Crystal, Symmetry, Case, Functional, Result
ErPt, P63/mmc, -, r2SCAN with the RPA's correction, RPA-corrected mean E_vac for a set of vacancies 2.18 eV
La3AlTiS7, P63, -, r²SCAN, incompressibility 59 GPa
MgHfS2, P63/mmc, (10-10) surface plane, r²SCAN, surface energy σ 1.01 J/m^2
Na6WO4(O2)2, Fd-3m, -, r²SCAN, volume 17.0 Å^3/atom